First-principles data

According to LC-ωPBE-D3(BJ)/SMD//B3LYP-D4, the cleavage of the Sn–O bond in the tin-oxo resist model cluster Sn(OH)3-OSn(OH)2CH3 by aqueous HCl (extra explicit H2O: 3, etchant: 1 mol/L, preassociated, pathway: metal binds incoming ligand first) (remark: this method missed its lab check; includes the metal's uptake of water; the metal may hold too few waters; forms with a further bridge, which can be much lower, were left out) has a Gibbs free energy of association of the separated reactants into the reactant complex at 25 °C of -67.9 kJ mol⁻¹ and a ΔG‡(TS1) vs. separated reactants (Sn–Cl formation, 25 °C) of -33.7 kJ mol⁻¹.
At the PBE0-D3(BJ)/SMD//B3LYP-D4 level, solution-phase oxidation of the Ge-Ge linkage of Ge(GeH3)2(OH)-GeH3 (a molecular cluster representing germanium) by CH3C(O)OOH together with HF in water (3 extra explicit H2O, preassociated etchant at 1 mol/L, multistep oxidation) (remark: this method missed its lab check) shows a Gibbs free energy of association of the separated reactants into the reactant complex at 25 °C of 7.4 kJ mol⁻¹, a Gibbs energy of the addition intermediate at 25 °C measured from the isolated reactants of 25.4 kJ mol⁻¹, a ΔG(TS2) vs. separated reactants, 2 Ge–O bonds forming, Ge–Ge breaking, O–O breaking, T = 25 °C of 90.2 kJ mol⁻¹ and a G_rel of the product complex (25 °C, reference: infinitely separated reactants) of -347.7 kJ mol⁻¹.
According to DLPNO-CCSD(T)/CBS//B3LYP-D4 plus ωB97M-V/SMD solvation, the SiF3-CH2OH cluster (modelling a low-k film, as deposited or after a plasma) undergoing Si-C bond cleavage by F⁻ in water (3 extra explicit H2O, [etchant] = 1 M, associative pathway) (remark: this method missed its lab check) has a Gibbs free energy of association of the separated reactants into the reactant complex at 25 °C of 31.3 kJ mol⁻¹, a relative free energy ΔG of the adduct IM1 at 25 °C (separated reactants taken as zero) of -27.8 kJ mol⁻¹, a Gibbs energy of the Si–O bond-forming transition state (TS2) at 25 °C measured from the reactants at infinite separation of -2.8 kJ mol⁻¹, a ΔG(separated reactants → adduct Int2) at 25 °C of -2.9 kJ mol⁻¹, a relative free energy of the third TS with respect to the separated reactants, Si-C scission and H transfer at 25 °C of 105.7 kJ mol⁻¹ and a G_rel of the product complex (25 °C, reference: infinitely separated reactants) of -137.5 kJ mol⁻¹.
According to DLPNO-CCSD(T)/CBS//B3LYP-D4 plus ωB97M-V/SMD solvation, the aqueous cleavage of the Si-C bond of Si(OH)2-CH2 in the ring Si(OH)2CH2(SiH2CH2) (a cluster model of SiC or SiCO) by HF (3 extra explicit H2O, [etchant] = 1 M, associative pathway) (remark: this method missed its lab check) has a Gibbs free energy of association of the separated reactants into the reactant complex at 25 °C of 25.9 kJ mol⁻¹, a Gibbs free energy of the first transition state (Si-F bond formation and H transfer) relative to the separated reactants at 25 °C of 72.4 kJ mol⁻¹, a Gibbs energy of the addition intermediate at 25 °C measured from the isolated reactants of 67.3 kJ mol⁻¹, a second transition-state free energy at 25 °C for silicon–carbon bond cleavage with 2 hydrogen transfers, referenced to infinitely separated reactants of 104.5 kJ mol⁻¹ and a G_rel of the product complex (25 °C, reference: infinitely separated reactants) of -172.3 kJ mol⁻¹.